At the G0W0@r2SCAN (with r2SCAN's spin-orbit coupling added) level, Sr2MgTeO6 (C2/m, #12) shows a calculated minimum direct band gap (G0W0+SOC) of 5.61 eV and a calculated direct QP gap minus fundamental QP gap (G_0W_0, SOC included) of 0.00 eV.
At the G0W0@r2SCAN (with r2SCAN's spin-orbit coupling added) level, YHfF7 (P21) shows a calculated minimum direct band gap (G0W0+SOC) of 11.64 eV and a calculated direct QP gap minus fundamental QP gap (G_0W_0, SOC included) of 0.03 eV.
At the G0W0@r2SCAN (with r2SCAN's spin-orbit coupling added) level, anti-Ruddlesden-Popper Ca4Sb2O shows a calculated minimum direct band gap (G0W0+SOC) of 2.22 eV and a calculated direct QP gap minus fundamental QP gap (G_0W_0, SOC included) of 0.24 eV.
According to G0W0@r2SCAN (with r2SCAN's spin-orbit coupling added), Sb2C4O5F12 (C2/c) has a calculated minimum direct band gap (G0W0+SOC) of 8.50 eV and a calculated direct QP gap minus fundamental QP gap (G_0W_0, SOC included) of 0.05 eV.
At the G0W0@r2SCAN (with r2SCAN's spin-orbit coupling added) level, spinel MgSc2Te4 shows a calculated minimum direct band gap (G0W0+SOC) of 1.38 eV and a calculated direct QP gap minus fundamental QP gap (G_0W_0, SOC included) of 0.00 eV.
At the G0W0@r2SCAN (with r2SCAN's spin-orbit coupling added) level, CaY2Te4 (P2/m, #10) shows a calculated minimum direct band gap (G0W0+SOC) of 1.53 eV and a calculated direct QP gap minus fundamental QP gap (G_0W_0, SOC included) of 0.00 eV.
At the G0W0@r2SCAN level, calcite-type ScBO3 (R-3c, #167) shows a calculated minimum direct band gap (G0W0+SOC) of 7.59 eV and a calculated direct QP gap minus fundamental QP gap (G_0W_0, SOC included) of 0.00 eV.
According to G0W0@r2SCAN (with r2SCAN's spin-orbit coupling added), Ge4Te3S (P2/c) has a calculated minimum direct band gap (G0W0+SOC) of 0.73 eV and a calculated direct QP gap minus fundamental QP gap (G_0W_0, SOC included) of 0.09 eV.
According to G0W0@r2SCAN (with r2SCAN's spin-orbit coupling added), Y3In5O12 (Ia-3d, #230) has a calculated minimum direct band gap (G0W0+SOC) of 3.89 eV and a calculated direct QP gap minus fundamental QP gap (G_0W_0, SOC included) of 0.00 eV.
According to G0W0@r2SCAN (with r2SCAN's spin-orbit coupling added), HgCd2Te2Se (Cmc21, #36) has a calculated minimum direct band gap (G0W0+SOC) of 0.85 eV and a calculated direct QP gap minus fundamental QP gap (G_0W_0, SOC included) of 0.00 eV.
According to G0W0@r2SCAN (with r2SCAN's spin-orbit coupling added), CuAu-I ordered In0.5Ga0.5As has a calculated minimum direct band gap (G0W0+SOC) of 0.60 eV and a calculated direct QP gap minus fundamental QP gap (G_0W_0, SOC included) of 0.00 eV.
At the G0W0@r2SCAN (with r2SCAN's spin-orbit coupling added) level, LaO(NO3) (Pmmn, #59) shows a calculated minimum direct band gap (G0W0+SOC) of 5.45 eV and a calculated direct QP gap minus fundamental QP gap (G_0W_0, SOC included) of 0.00 eV.
According to G0W0@r2SCAN, Sc4Al2O9 (P21/c, #14) has a calculated minimum direct band gap (G0W0+SOC) of 7.28 eV and a calculated direct QP gap minus fundamental QP gap (G_0W_0, SOC included) of 0.04 eV.
According to G0W0@r2SCAN (with r2SCAN's spin-orbit coupling added), AlGeTe3 (P-31m, #162) has a calculated minimum direct band gap (G0W0+SOC) of 1.75 eV and a calculated direct QP gap minus fundamental QP gap (G_0W_0, SOC included) of 0.09 eV.
According to G0W0@r2SCAN (with r2SCAN's spin-orbit coupling added), YAlO3 perovskite has a calculated minimum direct band gap (G0W0+SOC) of 8.35 eV and a calculated direct QP gap minus fundamental QP gap (G_0W_0, SOC included) of 0.00 eV.
At the G0W0@r2SCAN (with r2SCAN's spin-orbit coupling added) level, In3AsP2 (Cc) shows a calculated minimum direct band gap (G0W0+SOC) of 0.99 eV and a calculated direct QP gap minus fundamental QP gap (G_0W_0, SOC included) of 0.00 eV.